{"formula": "O vacancy with added NH near the a-Al₂O₃/a-In₃GaZn₂O₈ interface", "case": "0.4 Å into the a-In₃GaZn₂O₈ from interface 1", "xc": "r2SCAN", "remark": "one site in one model; one charge is only metastable; the glass itself may hold the carrier; the passivant doesn't stay bonded at the defect; includes a wider rearrangement of the stack; an unsure charge correction; its depth differs with its charge; the same calculation in HSE06 missed its lab check", "defect level (+6/+5) above E_V of a-In₃GaZn₂O₈ [eV]": 1.27, "defect level (+5/+4) above E_V of a-In₃GaZn₂O₈ [eV]": -0.10}